DFT results

When an O atom (bonded to 1 In and 2 Ga; 3.94 Å from the defect) at an O vacancy (charge 0; the missing O was bonded to 1 In, 1 Ga and 1 Zn; nearest metals Ga at 1.5 Å, In at 1.9 Å, Zn at 3.0 Å, Zn at 3.4 Å and Zn at 3.7 Å) in low-density non-crystalline InGaZnO4 (mass density 5.24 g/cm³) is calculated with DFT-r2SCAN (remark: such values missed their lab check; a learned potential made the glass), the C_Q (e²qQ/h) of ¹⁷O is 4.03 MHz and the EFG tensor asymmetry is 0.58.